Computed values

According to r2SCAN, MgSiAsP (I212121) has a bulk modulus of 72 GPa.
At the anisotropic Eliashberg theory in r²SCAN level, cubic Ho₂Rh₆B (Fm3̄m, No. 225) shows a superconducting temperature by anisotropic Eliashberg theory in r2SCAN, with any correction for spin-orbit coupling of 0.0 K.